Calculated properties

Within r2SCAN+SOC, Ga substituting for Al (GaAl) (4-fold site) in ScNiAl4 (space group P21/m, No. 11) (1-in-16 replacement) is found to have an electronic DOS in a window of about ±0.4 eV centered on the Fermi energy of 0.300 states/eV per atom.
Ba2ZnSi3 (space group Fmmm, No. 69) was studied in r2SCAN meta-GGA, where its electronic DOS in a window of about ±0.4 eV centered on the Fermi energy equals 0.391 states/eV per atom.
orthorhombic V2O5 (space group Pmmn, No. 59) was studied in r2SCAN+D3(BJ), where its formation energy per atom equals -2.5 eV atom⁻¹. In experiments on it, the formation enthalpy is -380 kcal/mol, or -2.35 eV/atom (298 K).
The (110) face of Zr3Pd2In (space group P4/mmm, No. 123) (d_slab = 4.4 Å) was studied in HSE06 hybrid DFT, where its electron work function equals 3.8 eV.
Sc4Pd2AuGa (space group R-3m, No. 166) was studied in r2SCAN meta-GGA, where its electronic DOS in a window of about ±0.2 eV centered on the Fermi energy equals 0.600 states/eV per atom.
scheelite-type USiO4 was studied in DFT (PBEsol) (remark: doubtful), where its electronic DOS in a window of about ±0.4 eV centered on the Fermi energy equals 0.875 states/eV per atom and its spin polarisation in the vicinity of the Fermi level equals 99.12 %.
Within DFT (PBEsol), the (11-20) surface of Fe6Co (space group R-3) (5.2 Å film) is found to have an electron work function of 4.5 eV.
Within PBEsol+D3, the (001) face of BaMg2Au (space group Cmcm, No. 63) (d_slab = 16.8 Å) is found to have an electronic DOS in a window of about ±0.2 eV centered on the Fermi energy of 0.574 states/eV per atom.
A neutral Mg-on-Eu antisite defect (MgEu) in EuMg2Sb2 (space group P-3m1, No. 164) (30-atom host supercell) was studied in DFT (PBEsol), where its spin polarisation in the vicinity of the Fermi level equals 95.89 %, its total spin moment per cell equals 34.96 Bohr magnetons and its maximum spin magnetic moment on a single atom equals 6.890 Bohr magnetons.
Al substituting for Ge (AlGe) in Ni5GeSi (space group P4/mmm, No. 123) (1-in-4 replacement) was studied in HSE06 hybrid DFT, where its electronic DOS in a window of about ±0.4 eV centered on the Fermi energy equals 0.253 states/eV per atom.
A neutral Au vacancy in NbRuAu (space group Cmcm) (36-atom cell) was studied in HISS, where its electronic DOS in a window of about ±0.4 eV centered on the Fermi energy equals 0.312 states/eV per atom.
Mo3W5Cr (space group Imm2) was studied in PET-OMat-S (machine-learned potential), where its modulus of rigidity (Hill average) equals 127.0 GPa, its E_Hill equals 329.6 GPa, its highest Γ-point phonon frequency of the simulation cell equals 268.9 1/cm, its energy of mixing ΔE_mix (reference states: Mo8Cr and W8Cr, both in space group I4/mmm) equals -9.280 meV per atom, its isotropic Poisson ratio (VRH) equals 0.298 and its aggregate compressional wave velocity V_P equals 5.437 km/s.
The (11-20) surface of MgCN2 (space group R-3m) (6.5 Å film) was studied in DFT (PBEsol), where its conduction band minimum below the vacuum level equals 2.0 eV.
The (110) face of ZrNi5Al4 (space group P4/mmm, No. 123) (d_slab = 8.2 Å) was studied in HSE06 hybrid DFT, where its electronic DOS in a window of about ±0.2 eV centered on the Fermi energy equals 0.466 states/eV per atom.
Within PBEsol+D3(BJ), a neutral Zn vacancy (VZn) (site 2 of 3) in Mg3Cd2Zn3O8 (space group P3m1, No. 156) (48-atom host supercell) (remark: doubtful: the moment doesn't fit the electron count, so bands are partly filled on this k-mesh) is found to have a total spin moment per cell of 1.62 Bohr magnetons and a maximum spin magnetic moment on a single atom of 0.372 Bohr magnetons.
MgGa2SiN4 (space group I-42m, No. 121) was studied in HSE06 hybrid DFT (remark: doubtful: it includes the strain energy of another functional's geometry), where its formation energy per atom equals -0.9 eV atom⁻¹.
CsF2 (space group I4/mmm, No. 139) was studied in DFT (PBEsol), where its electronic DOS in a window of about ±0.4 eV centered on the Fermi energy equals 0.476 states/eV per atom, its modulus of rigidity (Hill average) equals 14.55 GPa, its E_Hill equals 36.12 GPa, its elastic stiffness constant C11 equals 30.13 GPa, its elastic stiffness constant C12 equals 15.30 GPa and its elastic stiffness constant C13 equals 3.93 GPa.
TiAl8 (space group I4/mmm, No. 139) was studied in r2SCAN meta-GGA, where its cell volume per atom equals 16 Å3/atom.
ZrNbMo (space group Imma) was studied in HSE06 hybrid DFT, where its formation energy per atom equals -0.1 eV atom⁻¹.
Nb2CSb (space group R-3m, No. 166) was studied in DFT (PBEsol), where its bulk modulus K equals 179 GPa.
PbSnSSe (space group R3m, No. 160) was studied in MACE-MPA-0 (machine-learned potential), where its wavenumber of the lowest-lying optical phonon at the Brillouin zone centre (negative if imaginary) equals 25.09 1/cm.
Fr9Bi2Sb (space group Immm, No. 71) was studied in HSE06 hybrid DFT, where its calculated energy gap equals 0.2 eV.
The (110) face of Co2Pt2NiAl (space group P4mm, No. 99) (d_slab = 7.6 Å) was studied in HSE03, where its electron work function equals 4.7 eV.
Within DFT (PBEsol), Ni3Ge4 (space group C2/m) is found to have a θ_D from elastic constants of 382.8 K.
The (100) face of TaRh2Ni (space group I4/mmm, No. 139) (d_slab = 7.7 Å) was studied in DFT-LDA, where its calculated energy gap equals 0.0 eV.
Within vdW-DF2, the (110) surface of MgSc3Ru2 (space group P4/mmm) (4.5 Å film) (remark: doubtful) is found to have an electronic DOS in a window of about ±0.2 eV centered on the Fermi energy of 0.695 states/eV per atom.
Within DFT (PBEsol), Cs2InBr4Cl (space group I4mm) (remark: doubtful) is found to have a hole effective mass (harmonic mean over directions) of 1.397 mₑ.
Zr3MoZn2 (space group Cmmm) was studied in AM05, where its formation energy per atom equals -0.2 eV atom⁻¹.
Within PET-OMAD-S (machine-learned potential), GaAlSSe2 (space group Cc, No. 9) is found to have a modulus of rigidity (Hill average) of 20.24 GPa, an E_Hill of 49.53 GPa, an isotropic Poisson ratio (VRH) of 0.223, an aggregate compressional wave velocity V_P of 3.743 km/s, a v_t (polycrystal) of 2.234 km/s and a θ_D from elastic constants of 257.1 K.
Within r2SCAN+SOC, the (11-20) face of ScZr2Rh4Zn (space group R-3m, No. 166) (d_slab = 11.2 Å) is found to have an electronic DOS in a window of about ±0.2 eV centered on the Fermi energy of 0.569 states/eV per atom.
Br substituting for Se in CuGa2AsSe2 (space group I-4m2) (1 in 10) was studied in HSE06 hybrid DFT, where its calculated largest eigenvalue gap in the neighborhood of the Fermi level equals 0.759 eV and its calculated electronic gap between occupied and empty levels equals 0.000 eV.
Within PET-OMat-S (machine-learned potential), a neutral W-on-Mo antisite in WMoCrC3 (space group P3m1) (24-atom cell, from the pure elements) is found to have an energy of formation of 0.1 eV.